DFT results

| crystal | symmetry | case | functional | remark | surface energy [J/m2] |
|---|---|---|---|---|---|
| In2Bi(0001) surface | P6_3/mmc, No. 194 | - | r2SCAN+rVV10 | - | 0.50 |
| Cs2Rb4O | I4/mmm | (105) surface | r2SCAN meta-GGA | - | 0.07 |
| TaV2N3(100) surface | C2/m, No. 12 | - | r2SCAN meta-GGA | - | 2.22 |
| TlMoO2(PO4) | Fddd | (011) surface | r2SCAN meta-GGA | perhaps lowered by a distortion | 0.32 |
| Hf3CSb(010) surface | Cmcm, No. 63 | - | r2SCAN meta-GGA | - | 1.40 |
| CaCdPb(11-20) surface | P-62m, No. 189 | - | r2SCAN meta-GGA | - | 0.70 |
| Zr5Ni4Al(100) surface | P4/m, No. 83 | no spin | r2SCAN meta-GGA | - | 2.13 |
| MgRh2S4(100) surface | Fd-3m, No. 227 | - | r2SCAN meta-GGA | - | 0.96 |
| ordered Mg0.2Cd0.8S(210) surface | I-4, No. 82 | - | r2SCAN meta-GGA | - | 0.51 |
| Sr2ThO4 | Pbam | (110) surface | r2SCAN meta-GGA | - | 1.00 |
| half-Heusler ZrPtSn(100) surface | - | - | r2SCAN+rVV10 | - | 2.18 |
| Cu2Al2Se3S | C2 | (101) surface | r2SCAN+rVV10 | - | 0.70 |
| Tb3GaC(110) surface | Pm-3m, No. 221 | - | r2SCAN meta-GGA | - | 1.19 |
| ordered ZnSe0.25S0.75(110) surface | P-43m, No. 215 | - | r2SCAN+rVV10 | - | 0.65 |
| Ti3Co5(110) surface | Cmmm, No. 65 | - | r2SCAN meta-GGA | - | 2.75 |
| LaMn2Ni3(30-31) surface | P6/mmm, No. 191 | - | r2SCAN meta-GGA | - | 1.61 |
| AlGeTe3(10-17) surface | R-3, No. 148 | - | r2SCAN+D4 | - | 0.24 |
| MoCo3(11-23) surface | P-6m2, No. 187 | - | r2SCAN meta-GGA | - | 2.15 |
| wurtzite-derived orthorhombic ZnSnN2(100) surface | Pna2_1, No. 33 | - | r2SCAN meta-GGA | - | 1.65 |
| Ba2LaAgF8(213) surface | I4/mmm, No. 139 | - | r2SCAN meta-GGA | - | 0.45 |
| AgInSnS4(103) surface | Imma, No. 74 | - | r2SCAN+rVV10 | perhaps lowered by a distortion | 0.59 |
| KLuO2(0001) surface | R-3m, No. 166 | - | r2SCAN meta-GGA | - | 0.82 |
| La2(CN2)3(11-20) surface | R-3c, No. 167 | - | r2SCAN meta-GGA | - | 0.53 |
| Au2S3(10-1) surface | C2, No. 5 | - | r2SCAN+rVV10 | - | 0.37 |
| Mg2PN3 | Cmc21 | (110) surface | r2SCAN meta-GGA | - | 1.87 |
| ordered Mg0.25Cd0.75S(110) surface | P-43m, No. 215 | - | r2SCAN meta-GGA | - | 0.52 |
| La2CoO4(101) surface | P4_2/ncm, No. 138 | - | r2SCAN meta-GGA | - | 1.08 |
| milotaite (PdSbSe) | - | (100)-oriented surface | r2SCAN meta-GGA | - | 0.48 |
| Ga2Te3 | Cc | (010) surface | r2SCAN meta-GGA | - | 0.31 |
| Hf2Mn(210) surface | Fd-3m, No. 227 | - | r2SCAN meta-GGA | - | 2.12 |
| SrZnAsF(103) surface | P4/nmm, No. 129 | - | r2SCAN+rVV10 | - | 0.87 |
| HfZr4N5 | I4/m | (310) surface | r2SCAN meta-GGA | - | 1.58 |